ScFe2Ga2C (#123) by r²SCAN => real part of the dielectric constant at a wavelength of 633 nm 1.6, ε2 at 633 nm 13
YZn2Ge (#123) by r²SCAN => real part of the dielectric constant at a wavelength of 633 nm -14, ε2 at 633 nm 31
IrGa5 (#140) by r²SCAN => real part of the dielectric constant at a wavelength of 633 nm 14, ε2 at 633 nm 18
Sr3CrN3 (#176) by r²SCAN => real part of the dielectric constant at a wavelength of 633 nm 7.1, ε2 at 633 nm 3.5
Sr2ZnSbO6 (#87) by r²SCAN => real part of the dielectric constant at a wavelength of 633 nm 0.91, ε2 at 633 nm 0.57
LuNiBC (#129) by r²SCAN => real part of the dielectric constant at a wavelength of 633 nm 3.9, ε2 at 633 nm 22
Y3Rh2Si4 (#12) by r²SCAN => real part of the dielectric constant at a wavelength of 633 nm 2.5, ε2 at 633 nm 16
Ca5PtAg4 (#123) by r²SCAN => real part of the dielectric constant at a wavelength of 633 nm -11, ε2 at 633 nm 9.5
Sc3Mg3Pd2Au (P-62m) by r²SCAN => real part of the dielectric constant at a wavelength of 633 nm -12, ε2 at 633 nm 14
Cu6SnGe (#187) by r²SCAN => real part of the dielectric constant at a wavelength of 633 nm -11, ε2 at 633 nm 28
Mg6RuTe2 (#189) by r²SCAN => real part of the dielectric constant at a wavelength of 633 nm 15, ε2 at 633 nm 16
Co2IrPd (#123) by r²SCAN => real part of the dielectric constant at a wavelength of 633 nm -13, ε2 at 633 nm 25